Computed values

formula & system & method & remark & result \\
\hline
a shorted capacitor of polar (Pca21) Hf0.5Zr0.5O2 (001) between O-ended IrO2(100) electrodes & 6 cation planes thick, ordered alloy, rutile IrO2 strained to fit the film, abrupt single-domain model, polarization counted from cubic fluorite, polarity named as it started, planes counted from the interface that the polarization points away from & r2SCAN+rVV10 & not checked against measurements; the film distorted out of its phase & out-of-plane polar displacement of cations relative to anions in cation layer 2 -0.02 Å; out-of-plane polar displacement of cations relative to anions in cation layer 3 0.11 Å; out-of-plane polar displacement of cations relative to anions in cation layer 4 0.04 Å; out-of-plane polar displacement of cations relative to anions in cation layer 5 0.11 Å \\
ferroelectric o-phase (Pca21) Hf0.5Zr0.5O2 (001) layer between two grounded W (110) contacts & 8 cation planes thick, ordered alloy, bcc W strained to fit the film, abrupt single-domain model, polarization counted from cubic fluorite, polarized from bottom to top, with one added H atom in the bottom electrode, one per 79 Å², neutral cell, planes counted from the interface that the polarization points away from & r2SCAN+rVV10 & not checked against measurements & out-of-plane polar displacement of cations relative to anions in cation layer 2 0.29 Å; out-of-plane polar displacement of cations relative to anions in cation layer 3 0.31 Å; out-of-plane polar displacement of cations relative to anions in cation layer 4 0.31 Å; out-of-plane polar displacement of cations relative to anions in cation layer 5 0.31 Å; out-of-plane polar displacement of cations relative to anions in cation layer 6 0.32 Å; out-of-plane polar displacement of cations relative to anions in cation layer 7 0.32 Å \\